Simulation summary

1. Al2PN (space group P-4m2): MACE-MPA-0 (machine-learned potential) bulk modulus B 127 GPa
2. Pb₂ZrHfO₆ (space group P4/mmm): SevenNet-0 (machine-learned potential) Voigt–Reuss–Hill shear modulus 74.11 GPa, modulus of elasticity (Hill average) 192.9 GPa, elastic stiffness c11 255.6 GPa, elastic stiffness c12 137.2 GPa, elastic stiffness c13 92.85 GPa, elastic stiffness c33 300.0 GPa